Formula & Space group & System & Theory & Remark & Result \\
\hline
Mg8Pt2Bi3 & Cmmm & - & PET-OMat-S (machine-learned potential) & - & energy of formation -0.4 eV/atom \\
CaPt2AlSi & P4/nmm & (100) surface, 8.3 Å film & HSE06 hybrid DFT & - & density of states within about 0.2 eV of the Fermi level 0.361 states/eV per atom \\
Rb2NaMnH6 & P-3m1 & - & DFT (PBEsol) & doubtful: differences from other cells or methods may come from unequal k-meshes, smearings or other settings & largest spin moment on one atom 1.679 μB \\
Nb14MoIn & P4/mmm & - & r2SCAN meta-GGA & - & density of states within about 0.4 eV of the Fermi level 1.037 states/eV per atom \\
SrAu2Cu(10-10) surface & R-3m & 10.2 Å thick layer & HSE06 hybrid DFT & - & work function 3.5 eV \\
LiSnBr3 & Cmc21 & 2D sheet, 1-layer & vdW-DF2 & - & calculated band gap 2.7 eV \\
TiVO4(110) surface & Pmc21 & 10.4 Å thick layer & r2SCAN meta-GGA & - & surface energy 0.5 J/m2 \\
AuCu2Zn & Pmmm & gallium replacing copper, 1 out of 16 & WC & - & density of states within about 0.4 eV of the Fermi level 0.287 states/eV per atom \\
half-Heusler TiPtGe & - & yttrium replacing platinum, 1 out of 8 & HSE06 hybrid DFT & - & calculated widest gap near the Fermi level 0.242 eV; calculated gap between filled and empty levels 0.000 eV \\
AuCu4 & I4/mmm & (110) surface, 3.8 Å film & r2SCAN meta-GGA & - & work function 4.9 eV \\
HfZr6N7 & C2/m & neutral vacancy on the nitrogen sublattice (site 3 of 4), calculated in a cell of 28 atoms & r2SCAN meta-GGA & - & density of states within about 0.4 eV of the Fermi level 0.320 states/eV per atom \\
In4BiTe2 & I41/amd & sulfur replacing tellurium, 1 out of 8 & PET-OMat-S (machine-learned potential) & - & substitution energy -0.1 eV \\